| formula | symmetry | case | method | remark | result |
|---|---|---|---|---|---|
| Pb2ZrTiO6 | P4mm | +2.4% biaxial strain in the (001) plane | SevenNet-l3i5 (machine-learned potential) | - | energy relative to the unstrained cell 5.286 meV/atom; mean in-plane stress, positive in tension 2.840 GPa |
| GaInAsSb | R3m | +4.5% uniaxial strain along [0001] | DFT-LDA | - | energy relative to the unstrained cell 16.59 meV/atom; uniaxial stress, positive in tension 4.300 GPa |
| Cu5Co3Ru2 | P-6m2 | under biaxial strain of +2% in the (10-10) plane, other dimensions fixed | DFT (PBE) | doubtful | energy relative to the unstrained cell 9.868 meV/atom |
| ilmenite-type MgSiO3 | - | +3% (0001) biaxial strain | DFT (PBE) | - | energy relative to the unstrained cell 25.36 meV/atom; mean in-plane stress, positive in tension 14.30 GPa |
| WZ GaAs | - | -0.75% [11-20] uniaxial strain | revPBE | - | energy relative to the unstrained cell 0.385 meV/atom; uniaxial stress, positive in tension -0.693 GPa |
| In4AuCo | R-3m | +1.2% (10-10) biaxial strain | CHGNet 0.3.0 (machine-learned potential) | doubtful: it relaxed to a cell whose proportions differ from the given one's by over 8% | energy relative to the unstrained cell 0.384 meV/atom; mean in-plane stress, positive in tension 0.249 GPa |
| PbCl2 | - | two-dimensional crystal, +3% in-plane biaxial strain | WC | - | energy relative to the unstrained cell 6.307 meV/atom; mean in-plane stress, positive in tension 0.612 N/m |
| cubic TiBaO3 | Pm-3m | +2% [001] uniaxial strain | rigid-ion Morse (force field) | - | energy relative to the unstrained cell 1.988 meV/atom; uniaxial stress, positive in tension 2.445 GPa |
| Ga3AsP2O12 | C2 | -0.8% (001) biaxial strain | DFT (r2SCAN) | - | energy relative to the unstrained cell 0.656 meV/atom; mean in-plane stress, positive in tension -0.590 GPa |
| NbTaO4 | P21/c | +3% [100] uniaxial strain | SevenNet-0 (machine-learned potential) | - | energy relative to the unstrained cell 4.212 meV/atom; uniaxial stress, positive in tension 3.795 GPa |
| K2NiF4-type HfSr2O4 | - | +2% [100] uniaxial strain | PET-OMAD-S (machine-learned potential) | - | energy relative to the unstrained cell 4.320 meV/atom; uniaxial stress, positive in tension 4.510 GPa |
| hexagonal InGaO3 | P63/mmc | +1% uniaxial strain along [0001] | SevenNet-0 (machine-learned potential) | - | energy relative to the unstrained cell 0.646 meV/atom; uniaxial stress, positive in tension 1.741 GPa |
| tetradymite-type Sb2SeTe2 | - | +1.5% [11-20] uniaxial strain | PET-MAD-S 1.6+D3(BJ) (machine-learned potential) | - | energy relative to the unstrained cell 1.044 meV/atom; uniaxial stress, positive in tension 0.727 GPa |
| InScN2 | P3m1 | +0.75% (0001) biaxial strain | DFT (PBE) | - | energy relative to the unstrained cell 1.109 meV/atom; mean in-plane stress, positive in tension 1.508 GPa |
| SnPb4S4Se | R3m | -1.6% (11-20) biaxial strain | SevenNet-l3i5 (machine-learned potential) | - | energy relative to the unstrained cell 3.838 meV/atom; mean in-plane stress, positive in tension -1.439 GPa |
| NbPb2ScO6 | Amm2 | under biaxial strain of -4.5% in the (100) plane, other dimensions fixed | MACE-MPA-0 (machine-learned potential) | - | energy relative to the unstrained cell 44.65 meV/atom; mean in-plane stress, positive in tension -12.91 GPa |